Simulation summary

compound & space group & case & theory & remark & result \\
\hline
h-BN & P6$_3$/mmc & B-on-N antisite neighboring substitutional Mg on the B site, at the measured lattice, charge 0, spin 1/2, about C1 symmetry, nucleus: N with 3 B at 1.45 to 1.47 Å, 2.52 Å from the atom with the most spin & r²SCAN on HSE06 geometries & the sign means little, as η is near 1 & C$_Q$(¹⁴N) 0.27 MHz \\
vacuum-separated HfO$_2$ ($\bar{1}$11) slab containing 6 cation layers and constructed from the monoclinic structure (space group P21/c) & - & with 2 H2O taken up on each face, doped with 1 Ti for Hf per 44 Å² cell, dopants in the second cation layer & LDA on r²SCAN+rVV10 geometries & not checked against measurements & doping reaction energy (reactant: rutile TiO$_2$, by-product: monoclinic HfO$_2$) 0.313 eV per Ti \\